Computed values

SiO2(101) (α-cristobalite, single SiOH: 4.9 nm⁻²), O atom (in C10H10O3Y; bonded to O and C; one of 2 alike) of the adsorbed product of the step O-Y(C5H5)2* + O3 → O-Y(C5H5)(C5H5O3)* (earlier: YCp3 binds at O-H and loses Cp as CpH), coverage 0.61 per nm² by r2SCAN on r2SCAN+rVV10 geometries (remark: the product may have lower forms; less sure, as electrons probably drifted into a level that the hole pulls down) → Bader charge of O (with the core hole, counting its charge) -0.28 e, adsorbate's gain of Bader electrons with the core hole (which overstates the charge transfer) 0.07